Simulation summary

Calculations on a Ga atom (bonded to 4 O and 1 H; to 4 O without the defect; 1.79 Å from the defect) at an O vacancy with one H 2.5 Å away (charge -1; as H on metal; the missing O was bonded to 1 Ga and 3 Zn; the metals nearest to the vacant site are Ga at 1.6 Å, Zn at 1.6 Å, Zn at 1.7 Å, Zn at 2.5 Å and Ga at 3.2 Å) in amorphous ternary oxide containing gallium and zinc in a mole ratio of 1 to 5 with r2SCAN (remark: such values missed their lab check; a learned potential made the glass; metals trap two of the electrons, and in HSE06 such forms are almost never as stable as charge +1) yield a C_Q(⁷¹Ga) of 21.6 MHz and a quadrupolar asymmetry parameter ηQ of 0.62.
Calculations on a Ga atom (bonded to 4 O at 1.82 to 1.88 Å) (the higher in coupling of 2 such) in amorphous ternary oxide containing indium and gallium in a mole ratio of 1 to 2 (sample 8, generated by quenching, no defect introduced) with r2SCAN (remark: such values missed their lab check; a learned potential made the glass) yield a C_Q(⁷¹Ga) of 13.5 MHz and a quadrupolar asymmetry parameter ηQ of 0.29.